First-principles data

crystal  symmetry  case  method  lowest zone-center optical phonon frequency (negative if imaginary) [cm^-1]
tetragonal germanium disulphide (GeS2)  I-42d  -1.2% [110] uniaxial strain  DFT-r2SCAN  101.6
SrNi2As2  I4/mmm  +3% biaxial strain in the (100) plane  MACE-MPA-0 (machine-learned potential)  -45.70